Calculated properties

Within ωB97M-V//r2SCAN+rVV10, the reaction O-H* + SiMe2(tBu)(NMe2) → O-SiMe2(tBu)* + HNMe2 (SiMe2(tBu)(NMe2) = (tert-butyl)(dimethylamino)dimethylsilane) on a-SiO2 (4.1 OH/nm²) (slab cell with a surface area of 1.45 nm²) (remark: r2SCAN+rVV10 missed its lab check on barriers; a lower path may exist; one patch of a glass that a learned potential made; the slab has a lower form) is found to have an energy barrier with respect to the adsorbed state of 0.70 eV and a ΔE‡ relative to the separated reactants of -0.35 eV.